DFT results

r2SCAN, from the Fermi surface run on HfZrNi2 (Pmc21, orthorhombic) finished: mean plasma frequency = 3.20 eV
r2SCAN+rVV10 run on Ba3SrC6 (Cm, monoclinic), (110) face finished: surface energy = 0.83 J/m2
r2SCAN+rVV10 run on Sr2BiI (C2/c, monoclinic) finished: bulk modulus = 26 GPa
r²SCAN run on CaPd4Au8 (I4/mmm) finished: density = 14.36 g/cm³, energy above competing phases = 32 meV/atom, cohesive energy = 3.79 eV/atom, states at Fermi level = 0.34 per eV per atom
DD-RSH-CAM with spin-orbit coupling run on LiCa2ZnAsTe2 (R3m) finished: calculated excess of the least direct gap over the band gap by DD-RSH-CAM = 0.00 eV
HSE06 run on Bi2AsS2 (C2/m, monoclinic) finished: calculated band gap = 0.68 eV
r²SCAN run on Zr21Si6C6N22 (P-3m1, trigonal) finished: energy above competing phases = 57 meV/atom, cohesive energy = 6.97 eV/atom, states at Fermi level = 0.24 per eV per atom
the study of doping limits (r2SCAN, against HSE06's band edges) run on Sr4As2O (I4/mmm, tetragonal) finished: p-type doping limit above the valence-band top = -0.18 eV, n-type doping limit below the conduction-band bottom = -0.40 eV
r²SCAN run on BaP10 (Cmc21, orthorhombic), (011) face (remark: may be polar) finished: surface energy = 0.42 J/m2
r²SCAN run on Ti16Sn3TeO40 (P1, triclinic), (110) face finished: surface energy = 0.96 J/m2
r²SCAN run on TiCoGe (F-43m, cubic) finished: density = 6.70 g/cm³, energy above competing phases = 112 meV/atom, cohesive energy = 4.87 eV/atom, states at Fermi level = 0.88 per eV per atom
r2SCAN+U run on Cu2TiO3 (Pccm, orthorhombic) finished: energy of formation = -1.88 eV/atom
r²SCAN run on ferroelectric KH2PO4, (210) face finished: surface energy = 0.35 J/m2
r²SCAN run on Mg3WO6 (R3), neutral O vacancy finished: change of the net moment by a vacancy = 0.00 μB
r²SCAN run on Zr4Nb4Si8Sb4Se3S (P4mm, tetragonal), (001) face finished: surface energy = 0.26 J/m2
r²SCAN run on ScH2Cl (P-3m1, trigonal) finished: bulk modulus = 34 GPa